Task: estimate the HSE06@PBE result for the zinc-blende carborundum (110) surface (H-terminated 9.3 Å slab).
Answer: CBM depth below vacuum 2.7 eV

Q: What does r2SCAN+rVV10 give for the (001) surface of diamond-cubic Ge (Fd-3m) (8.5 Å film, hydrogen-capped)?
A: The CBM depth below vacuum is 3.4 eV.

Task: estimate the LDA result for the (11-20) surface of AgInS2 (P3m1) (8.2 Å film).
Answer: CBM depth below vacuum 5.0 eV

Q: What does PBE give for the (110) surface of Ge2N2O (Imm2) (11.8 Å film)?
A: The CBM depth below vacuum is 5.1 eV.

Q: What does PBEsol give for a 2D sheet of Ga2In4S3Se3?
A: The CBM depth below vacuum is 4.6 eV.

Task: estimate the PBE result for the (100) surface of RbO (Immm) (10.4 Å film).
Answer: CBM depth below vacuum 1.1 eV

Task: estimate the PBE+D3 result for the MgO4Zn3 (11-20) surface (P3m1, trigonal) (6.5 Å thick layer).
Answer: CBM depth below vacuum 4.1 eV

Task: estimate the PBE+D3(BJ) result for a 2D sheet of 1T-stannic selenide (3L).
Answer: CBM depth below vacuum 5.3 eV
When SnSe2 (P-3m1) is measured, the electron affinity is 5.18 eV (n-type).